Calculated properties

When the removal of one surface atom as ZnCl2(g) on initially bare amorphous InGaZnO4 surface after substitution of 2 Cl for each of 6.0 O atoms per nm² (A = 1.16 nm² per surface cell) is calculated with r2SCAN+rVV10 (remark: not checked against measurements; a rebuilt layer, which a real surface needn't reach; an upper bound; one patch of a glass that a learned potential made), the removal energy at the easiest site found, with any ligands taken from the surface is 1.86 eV.

When a single Al impurity in carbon-doped silicon oxide (SiCOH) with 25% CH2 bridging (q = 0, mean over supercells) is calculated with r2SCAN+rVV10 on r2SCAN geometries (remark: not checked against measurements; the glass is a bond-switching model), the energy barrier to migrate 10 Å from the most stable site is 2.34 eV.

When interstitial H in zinc-blende Ge0.5Si0.5 in F-43m (modeled as ordered, q = -1 defects at 1E20/cm³, no phonon scattering by electrons or holes) is calculated with PBEsol (partly with r2SCAN force constants) + T-matrix and Boltzmann transport (remark: the same calculation in r2SCAN missed its lab check on dopants that give free carriers; from a small supercell, whose images affect the defect strongly; the real, disordered material conducts heat much less well), the mean phonon scattering rate at 0.5 THz due solely to defect-induced IFC changes is 0.0070 ns⁻¹, the mean phonon scattering rate at 1 THz due solely to defect-induced IFC changes is 0.13 ns⁻¹, the mean phonon scattering rate at 1.5 THz due solely to defect-induced IFC changes is 0.97 ns⁻¹, the mean phonon scattering rate at 2 THz due solely to defect-induced IFC changes is 15 ns⁻¹, the mean phonon scattering rate at 3 THz due solely to defect-induced IFC changes is 44 ns⁻¹ and the mean phonon scattering rate at 4 THz due solely to defect-induced IFC changes is 27 ns⁻¹.

We ran ωB97M-V/SMD//B3LYP-D4 on the first activated complex formed as HF breaks the Si–N bond of Si(NH2)3–NHSiH3 (a cluster mimicking silicon nitride) in aqueous medium (3 further explicit waters, etchant at 1 mol/L, associative path; at this point: Si-F forms) and found that its Wiberg index of the scissile Si–N bond to the leaving group is 0.82, its IAO atomic charge at the Si centre is 1.75 e, its IAO charge on the leaving N is -1.17 e and its Wiberg index for the partially formed Si-F bond is 0.14.

When an unsupported (100) nanosheet comprising 6 cationic layers of antipolar Pbca-HfO2 (indices for (a, b, c) = (10.0, 5.2, 5.0) Å, 4 H2O(ads) per 26 Å² on each side) is calculated with r2SCAN+rVV10 (remark: not checked against measurements; some molecules are loosely bound and turn easily; sensitive to the arrangement of H; the k-mesh can miss a band edge), the average ionization potential of the two surfaces is 7.71 eV, the average electron affinity (EA) of the top and bottom surfaces is 2.91 eV and the theoretical band gap (counting any surface states) is 4.81 eV.

When HO2⁻ oxidation of the silicon–hydrogen bond of SiF3-H in aqueous medium (stepwise oxidation mechanism, 3 additional explicit waters, etchant concentration 1 mol/L) is calculated with PBE0-D3(BJ)/SMD//B3LYP-D4 (remark: this method missed its lab check; the change with temperature is unreliable), the log10 k (Eyring, per bond, k in s⁻¹, 80 °C, 1 M etchant) is 3.5.

We ran PBEsol on r2SCAN geometries on an O vacancy (3.9 Å into the orthorhombic Hf0.5Zr0.5O2 from the electrode's outer plane that the polarization points away from; nearest its centre are O at 2.0 Å, O at 2.1 Å and O at 2.1 Å) in a stack of orthorhombic Hf0.5Zr0.5O2 film between (001)-oriented tungsten electrodes, with 6.0 extra oxygen atoms per square nanometer (remark: atoms' shifts narrowly missed their lab check; one small model of the interface; the stack has a lower, rebuilt form; includes a wider rearrangement of the stack) and found that its defect-induced initial-state O 1s core-level shift for one atom 2.0 Å from the defect center is -0.01 eV, its defect-induced initial-state O 1s binding-energy shift for one atom 2.1 Å from the defect center (lower-valued of 2 site types at that distance) is -0.21 eV, its defect-induced O 1s core-level binding energy shift (initial-state approximation, single atom at 2.1 Å from the defect centre, higher-valued of 2 groups there) is 0.54 eV, its defect-induced initial-state Zr 3d core-level shift for one atom 2.2 Å from the defect center is 0.14 eV, its defect-induced initial-state Hf 4f core-level shift for one atom 2.3 Å from the defect center is 0.23 eV and its defect-induced initial-state Hf 4f core-level shift for one atom 2.5 Å from the defect center is -0.05 eV.

We ran ωB97M-V//ωB97X-D3(BJ) on the encounter complex of TaCl5 and CH3CH(CH3)OH in the gas-phase protolysis yielding Ta(CH3CH(CH3)O)Cl4 and HCl (calculated as a singlet) (remark: not checked against measurements) and found that its H − H(separated reactants) at 298 K is -100.4 kJ/mol.